Within OFR2, the (100) surface plane of MgRhZr (Pnma) (11.1 Å film) is found to have a DOS within ~0.2 eV of E_F of 0.635 states/eV per atom.
The (100) surface plane of In₂Ir₂La (I4/mmm) (8.6 Å film) was studied in hybrid DFT (HSE06), where its calculated E_g equals 0.00 eV.
Within DFT (PBEsol), the (010) surface plane of CHf₄N (Cmmm) (7.5 Å film) is found to have a DOS within ~0.2 eV of E_F of 0.817 states/eV per atom.
A (11-20) film of TiAuAl (about 9 Å thick) was studied in MVS, where its DOS within ~0.2 eV of E_F equals 0.909 states/eV per atom.
Within MS0, Ir₈Ni₃ (C2/m) is found to have a DOS within ~0.4 eV of E_F of 1.129 states/eV per atom.
Within r2SCAN+rVV10, InNiY (P6̄2m) is found to have a calculated E_g of 0.00 eV.
Within PBE0-1/3, N₂O₆SbSr₄Ta (Amm2) is found to have a calculated E_g of 5.43 eV.
Within HSE12, a two-dimensional structure of ordered GeSe₀.₅Te₀.₅ (remark: doubtful) is found to have an ionization energy of 4.32 eV.
Within r2SCAN+D3(BJ)-ATM, a sheet of GeAs2 (Pbam) (2 layers) is found to have an electron affinity of 4.01 eV.
Within rVV10, the (0001) surface plane of Au₂Sb (P6₃/mmc) (12.8 Å film) is found to have a calculated E_g of 0.00 eV.
Within hybrid DFT (HSE06), a neutral Hg-site vacancy (VHg) (next to 4 S) in Hg₂S₆SeZn₅ (P1) (28-atom cell, from the pure elements) (remark: doubtful: it includes the strain energy of another functional's geometry) is found to have an E_form of 3.56 eV.
Within PET-MAD-S 1.6 (machine-learned potential), Ga₅InMg₆ (C2/m) (remark: without LO-TO splitting) is found to have an ω_max(Γ) of 254 1/cm.
The (100) surface plane of CoLaSb₂ (P4/nmm) (6.5 Å film) was studied in PBEsol+SOC, where its highest spin magnetic moment among all atomic sites equals 1.204 μ_B and its maximum absolute site-resolved orbital moment m_orb equals 0.101 μ_B.
A neutral Te-site vacancy (VTe) (next to 2 Ti and 1 Zr) in a sheet of Te₆TiZr₂ (27-atom cell) was studied in HSE03, where its work function φ equals 4.75 eV.
Within hybrid DFT (HSE06), the (11-20) surface of CdHg2Zn2S5 (R3m) (4.0 Å film) is found to have an ionization energy of 6.38 eV.
Within DFT (PBEsol), the (110) surface plane of Pd₅Rh (P4/mmm) (3.9 Å film) (remark: doubtful) is found to have a DOS within ~0.2 eV of E_F of 2.067 states/eV per atom.
Within DFT (LDA), InLa₂Pt₂ (P4/mbm) is found to have a DOS within ~0.4 eV of E_F of 0.613 states/eV per atom.
FeAl (Imma) was studied in r2SCAN+rVV10, where its total magnetic moment per atom equals 1.09 μ_B/atom.
A neutral H-site vacancy (VH) (site 1 of 3) in BBe₂H₃O₅ (P1) (33-atom cell, from the pure elements) was studied in SevenNet-l3i5+D3(BJ) (machine-learned potential), where its E_form equals 3.14 eV.
The (110) surface plane of Al₂CS (I4̄2d) (7.1 Å film) was studied in HISS (remark: doubtful: it includes the strain energy of another functional's geometry), where its specific surface energy equals 1.67 J/m².
Within DFT (r2SCAN), a neutral H interstitial in Si (P2221) (72-atom cell) is found to have a calculated max. energy gap near E_F of 0.356 eV and a calculated E_LUMO − E_HOMO of 0.356 eV. When undoped Si (phase not stated) is measured, the band gap is 1.12 eV (near room temperature).
A neutral Mo-site vacancy (VMo) in ordered W₀.₇₅Mo₀.₂₅SSe₀.₅Te₀.₅ (P3m1) (48-atom cell, from the pure elements) was studied in MACE-MPA-0+D3(BJ) (machine-learned potential), where its E_form equals 4.88 eV.
The (110) surface plane of RbSb₂ (C2/m) (8.0 Å film) was studied in HISS, where its ionization energy equals 3.50 eV.
Heusler GaRu₂V was studied in DFT (PBEsol), where its calculated E_g equals 0.00 eV.
The (112̄0) surface plane of AuBaSn (P6̄m2) (12.2 Å film) was studied in hybrid DFT (HSE06), where its DOS within ~0.2 eV of E_F equals 0.419 states/eV per atom.
Within hybrid DFT (HSE06), AgCs₄Cu₃O₄ (Fmm2) is found to have a mean Cu–neighbor distance (2 nearest neighbors) of 1.824 Å.
Pb5SSe3Te (I4mm) was studied in PET-OMat-S (machine-learned potential), where its E_f equals -0.51 eV per atom.
Within DFT (LDA), the (100) surface plane of TlSe-type In₀.₅Ga₀.₅Te (16.5 Å film) is found to have an ionization energy of 5.15 eV.
Within DD-r2SCANH, KMg₄Sb₃ (P4/mmm) is found to have a calculated max. energy gap near E_F of 1.463 eV and a calculated E_LUMO − E_HOMO of 1.463 eV.
A thin (100)-oriented layer of AlIr₄ (about 9 Å thick ({310} on the underlying cubic axes), with Co for the outermost Ir) was studied in DFT (PBEsol), where its DOS within ~0.2 eV of E_F equals 1.115 states/eV per atom, its near-E_F spin polarization equals -26.92 % and its highest spin magnetic moment among all atomic sites equals 1.717 μ_B.
Within MS1, neutral Te on the Sb site (TeSb) in a sheet of BiSbSnTe₄ (28-atom cell) (remark: doubtful: the moment doesn't fit the electron count, so bands are partly filled on this k-mesh) is found to have a net spin magnetization integrated over the cell of 0.555 μ_B and a highest spin magnetic moment among all atomic sites of 0.130 μ_B.
Co on the Ru site (CoRu) in I₃Ru (P3̄1m) (1 in 6) was studied in PBEsol+DMFT, where its largest long-lived d-shell local moment in the paramagnetic state equals 0.659 μ_B and its maximum equal-time d-shell moment equals 1.503 μ_B.